DFT results

1. Ti2Lu2BS3 in P-3m1, no. 164: DFT (PBE) D_calc 6.96 g cm⁻³, formation energy ΔEcp relative to the most competing phases 130 meV atom⁻¹, cohesive energy per atom 5.67 eV/atom, density of states at the Fermi level 0.42 per eV per atom